DFT results

formula	space group	case	method	result
SbTe(0001)	P-3m1	-	DFT-r2SCAN	adsorption energy E_ads of H at the r2SCAN level 0.93 eV
Y6Ir2O(100)	C2/m	slab: large	DFT-r2SCAN	adsorption energy E_ads of H at the r2SCAN level -1.113 eV; adsorption energy of CO calculated with the r²SCAN functional -2.59 eV; r2SCAN adsorption energy of H relative to that of CO 1.47 eV
SrNi2Ga5	Immm	-	DFT-r2SCAN	adsorption energy E_ads of H at the r2SCAN level -0.40 eV; adsorption energy of CO calculated with the r²SCAN functional -2.005 eV; r2SCAN adsorption energy of H relative to that of CO 1.61 eV
Ni2MnGe(112)	I4/mmm	slab: large	DFT-r2SCAN	adsorption energy E_ads of H at the r2SCAN level -0.75 eV; adsorption energy E_ads of Cl at the r2SCAN level -1.53 eV; r²SCAN adsorption energy difference ΔE_H* − ΔE_Cl* 0.78 eV
ZrRh2Au(111)	P4/mmm	-	DFT-r2SCAN	adsorption energy E_ads of H at the r2SCAN level -1.01 eV; adsorption energy of CO calculated with the r²SCAN functional -2.517 eV; r2SCAN adsorption energy of H relative to that of CO 1.51 eV
Hf2CuGa3	Cm	(111) surface	DFT-r2SCAN	adsorption energy E_ads of H at the r2SCAN level -0.59 eV; adsorption energy E_ads of N at the r2SCAN level -1.66 eV; r²SCAN adsorption energy difference ΔE_H* − ΔE_N* 1.07 eV
FeCr2Te4(20-1)	C2/m	-	DFT-r2SCAN	adsorption energy E_ads of H at the r2SCAN level 0.51 eV; adsorption energy of OH calculated with the r²SCAN functional 0.035 eV; r2SCAN adsorption energy of H relative to that of OH 0.47 eV
YGa(010)	Cmcm	-	DFT-r2SCAN	adsorption energy E_ads of H at the r2SCAN level -0.20 eV; adsorption energy E_ads of N at the r2SCAN level -1.42 eV; r²SCAN adsorption energy difference ΔE_H* − ΔE_N* 1.21 eV
Cu2PSe3(001)	C2/m	slab: large	DFT-r2SCAN	adsorption energy E_ads of H at the r2SCAN level 0.615 eV
Ta4C3N(100)	Pm-3m	-	DFT-r2SCAN	adsorption energy E_ads of H at the r2SCAN level -0.35 eV; adsorption energy E_ads of N at the r2SCAN level -0.32 eV; r²SCAN adsorption energy difference ΔE_H* − ΔE_N* -0.024 eV
K2Na5(0001)	R-3m	slab: large	DFT-r2SCAN	adsorption energy E_ads of H at the r2SCAN level -0.14 eV
AlB2-type hafnium diboride(10-11)	P6/mmm	-	DFT-r2SCAN	adsorption energy E_ads of H at the r2SCAN level -1.00 eV; adsorption energy E_ads of N at the r2SCAN level -1.79 eV; r²SCAN adsorption energy difference ΔE_H* − ΔE_N* 0.79 eV
Cu3AsSe3S	Cm	-	DFT-r2SCAN	adsorption energy E_ads of H at the r2SCAN level -0.36 eV; adsorption energy of CH3 calculated with the r²SCAN functional 0.27 eV; r2SCAN adsorption energy of H relative to that of CH3 -0.63 eV
CaMn2Bi2	P-3m1	(10-11) surface	DFT-r2SCAN	adsorption energy E_ads of H at the r2SCAN level 0.58 eV; adsorption energy of CH3 calculated with the r²SCAN functional 1.00 eV; r2SCAN adsorption energy of H relative to that of CH3 -0.42 eV
monoclinic BaIrO3	C2/m	(100) surface	DFT-r2SCAN	adsorption energy E_ads of H at the r2SCAN level -0.925 eV; adsorption energy of CO calculated with the r²SCAN functional -2.44 eV; r2SCAN adsorption energy of H relative to that of CO 1.51 eV
ordered Ta0.5Nb0.5C(10-14)	R-3m	slab: large	DFT-r2SCAN	adsorption energy E_ads of H at the r2SCAN level 0.03 eV; adsorption energy of OH calculated with the r²SCAN functional -0.961 eV; r2SCAN adsorption energy of H relative to that of OH 1.00 eV